DFT results

Q: What does r²SCAN give for half-Heusler MgPdSb [F-43m]?
A: The crystal density is 6.73 g cm⁻³, the decomposition energy (negative if stable) is -52 meV atom⁻¹, the energy of cohesion is 3.45 eV/atom and the electronic density of states at the Fermi level N(EF) is 0.40 per eV per atom.

Q: What does HSE give for cubic ordered Hf0.5Ti0.5F3 [Fm-3m]?
A: The calculated direct gap Eg^dir is 2.62 eV and the calculated Eg (with SOC) is 2.45 eV.

Task: estimate the r²SCAN result for CoPd5Te4 [C2].
Answer: E_form -0.30 eV/atom

Q: What does r²SCAN give for Mo8B16H [R3m] (no spin)?
A: The crystal density is 7.09 g cm⁻³, the energy of cohesion is 6.25 eV/atom and the electronic density of states at the Fermi level N(EF) is 0.266 per eV per atom.

Q: What does r²SCAN give for cubic Gd2Ni2O7 [Fd-3m]?
A: The E_form is -2.19 eV/atom.

Q: What does r²SCAN give for the (110) surface of Cd2Nb2O7 [Ima2] (remark: may be polar)?
A: The specific surface energy is 1.79 J/m2.

Task: estimate the r²SCAN result for tetragonal K4Zn3H2F8 [I4/mmm].
Answer: B0 46 GPa

Q: What does r²SCAN give for tetragonal Ba39RuO40 [P4/m]?
A: The B0 is 73 GPa.

Q: What does r²SCAN give for trigonal Mg12C15H16Br24 [P3]?
A: The crystal density is 3.21 g cm⁻³, the decomposition energy (negative if stable) is 29 meV atom⁻¹ and the energy of cohesion is 4.02 eV/atom.

Q: What does GGA-PBEsol give for cubic Ca4IrIn [F-43m]?
A: The E_form is -0.33 eV/atom.

Task: estimate the band alignment in G0W0 (on r²SCAN's bands) result for the triclinic WO3 (001) surface [P-1] (remark: the crystal distorts in a learned potential).
Answer: E_vac − E_VBM at the G0W0 level 9.28 eV and G0W0 electron affinity of the most stable surface 5.94 eV
When WO3 (P21/c) is measured, the electron affinity is 6.4 eV.

Q: What does r²SCAN give for triclinic K4TlVMo2O12 [P-1]?
A: The B0 is 28 GPa.

Q: What does r²SCAN give for monoclinic Ba7GdZr2Ti6O23N [Cm] (remark: the magnetic order is undecided)?
A: The largest atomic magnetic moment is 6.87 Bohr magnetons, the net magnetization is 0.15 T and the lowest energy among non-FM spin configurations, referenced to FM is 0.0 meV per magnetic atom.

Task: estimate the r²SCAN result for the (31-3) surface of Ni5Ge3 [C2/c] (no spin).
Answer: specific surface energy 1.61 J/m2

Task: estimate the HSE result for orthorhombic K2MgO2 [Ibam].
Answer: calculated direct gap Eg^dir 4.62 eV

Task: estimate the r²SCAN result for orthorhombic Gd2O2(CO3) [Pnma].
Answer: crystal density 6.67 g cm⁻³, decomposition energy (negative if stable) -54 meV atom⁻¹ and energy of cohesion 6.74 eV/atom

Task: estimate the r²SCAN result for hexagonal Ti3Mo2Si3C [P63/mcm].
Answer: magnetic moment per atom 0.00 μB per atom

Task: estimate the r²SCAN result for the (001) surface of Hf8C3N4 [C2/m] (remark: on the Hf4CN3 side of (001), O next to Hf, H to C).
Answer: r2SCAN energy of H2O fragments coadsorbed on neighboring sites -1.67 eV

Q: What does r²SCAN give for tetragonal RbNi14Cu7Zn5Te2 [P4mm]?
A: The B0 is 103 GPa.

Task: estimate the r²SCAN result for orthorhombic BaZrO3 [Imma].
Answer: magnetic moment per atom 0.00 μB per atom

Q: What does r²SCAN give for trippkeite CuAs2O4?
A: The crystal density is 4.41 g cm⁻³, the decomposition energy (negative if stable) is -6 meV atom⁻¹ and the energy of cohesion is 4.13 eV/atom.
Experiment gives it a density of 4.49 g/cm³ (trippkeite, single crystal).

Task: estimate the r²SCAN result for hexagonal LuScO3 [P63cm].
Answer: volume per atom 13.0 Å^3/atom

Q: What does r²SCANh give for Sr16Au2Zr3Ti11O48 [P1]?
A: The E_form is -3.20 eV/atom.

Task: estimate the r²SCAN+rVV10 result for GaAl2Sb3 [Cc].
Answer: magnetic moment per atom 0.00 μB per atom

Q: What does HSE06+D3 give for monoclinic SiSe [P21/c]?
A: The calculated VBM–CBM gap is 1.18 eV.

Task: estimate the r²SCAN result for hexagonal BaCu4Si [P-6m2].
Answer: crystal density 6.83 g cm⁻³, decomposition energy (negative if stable) 151 meV atom⁻¹, energy of cohesion 3.76 eV/atom and electronic density of states at the Fermi level N(EF) 0.33 per eV per atom

Task: estimate the optB86b-vdW result for rhombohedral Ge4SiSb3 [R3m].
Answer: crystal density 5.19 g cm⁻³, decomposition energy (negative if stable) 116 meV atom⁻¹ and electronic density of states at the Fermi level N(EF) 0.15 per eV per atom

Task: estimate the DD-RSH-CAM with spin-orbit coupling result for monoclinic AlTe [C2/m].
Answer: calculated VBM–CBM gap 2.31 eV

Task: estimate the vdW-DF3-opt2 result for monoclinic As2P9 [C2/c].
Answer: magnetic moment per atom 0.00 μB per atom

Task: estimate the r²SCAN result for Ba4Ga3TcO12 [Im-3m].
Answer: E_form -2.38 eV/atom

Task: estimate the r²SCAN result for tetragonal Sc5Pt9ZnSn4 [I-4].
Answer: magnetic moment per atom 0.00 μB per atom

Q: What does r²SCAN+rVV10 give for MgSi20As24 [C2/m]?
A: The volume per atom is 22.5 Å^3/atom.